## Ti$_3$TaIr$_2$O (210) (Fd$\bar{3}$m)
r²SCAN results
surface formation energy: 2.5 J/m²

## SrHgS$_2$ (Pnnm)
r²SCAN results
calculated band-gap energy: 2.9 eV

## NiPtP$_4$ (P2$_1$/c)
r²SCAN+rVV10 results
compression modulus: 173 GPa

## LaLuTiO$_5$ (Pnma)
HSE results
energy relative to competing phases: 19 meV atom⁻¹

## La4PaNb10Al20 (I4/m)
r²SCAN results
enthalpy of formation: -0.4 eV/atom

## KNbTe$_2$ (0001) (P6$_3$/mmc)
r²SCAN+rVV10 results
remark: may be polar
surface formation energy: 0.9 J/m²

## CeB (Cmcm)
r²SCAN results
compression modulus: 45 GPa

## CaPdAs (Pnma)
r²SCAN+rVV10 results
enthalpy of formation: -1.1 eV/atom

## BaW4B4 (I-42m)
r²SCAN results
theoretical density: 9.69 g/cm3
energy relative to competing phases: 258 meV atom⁻¹
cohesive energy (E$_{coh}$): 6.60 eV/atom
density of states at the Fermi level: 0.22 per eV per atom

## TaV$_3$Ru$_6$ (P2$_1$/m)
r²SCAN results
theoretical density: 11.21 g/cm3
energy relative to competing phases: 43 meV atom⁻¹
cohesive energy (E$_{coh}$): 6.27 eV/atom
density of states at the Fermi level: 0.54 per eV per atom

## Gd2YO3ClF2 (P-3m1)
r²SCAN+rVV10 results
modulus of elasticity in shear: 33 GPa
Young's modulus E: 86 GPa

## Ti$_2$CN (P4/nmm)
r²SCAN results
compression modulus: 281 GPa